First-principles data

MoS2 (molybdenum disulfide), freestanding sheet, lattice parameters set to MoSe2 values | DFT-LDA (remark: without LO-TO splitting) | highest Γ-point phonon frequency: 457 1/cm
Zn6S5Se [P3m1], (0001) biaxial strain, ε = +0.75% | GGA-PBEsol | lattice parameter a: 3.848 Å | c-axis length: 18.67 Å | density ρ: 4.381 g cm⁻³ | mean NN distance: 2.331 Å | minimum first-shell distance around S: 2.313 Å | maximum first-shell bond length around sulfur: 2.343 Å
LiLaV2O7 [I-4m2] | PBEsol+U | direction-averaged hole mass m_h (harmonic mean): 1.338 m0
CdZnTe2 [R3m] | r²SCAN | calculated bandgap energy: 1.2 eV
SnPtS4, freestanding sheet | HSE06@PBE | electron affinity: 4.6 eV
SnSiO4 [Pmmm], at 20 GPa | HSE06@PBE | calculated smallest direct gap: 4.659 eV
Li2SrSnS4 [I-42m], +2.4% uniaxial strain along [100], other dimensions held | GGA-PBEsol | CBM effective mass: 0.46 m0
ordered GeS0.5Se1.5 [C2] | GW (G0W0@PBE) | calculated bandgap energy: 2.7 eV
Er3Mn2V3O14 [R-3m] | PBE+U | lattice parameter a: 7.145 Å | c-axis length: 16.87 Å
Ni3Au2Cd3 [Pmmm], +1.6% (001) biaxial strain, out-of-plane dimension fixed | r²SCAN | E(ε) − E(0): 6.791 meV/atom | average in-plane stress (tensile positive): 4.246 GPa
MoSeTe, freestanding sheet | DFT-LDA (remark: doubtful) | electron affinity: 5.0 eV
ordered Sn0.5Ge0.25Si0.25O2 [Cmmm], -1.5% (010) biaxial strain, out-of-plane dimension fixed | PBE0@PBE | calculated smallest direct gap: 4.486 eV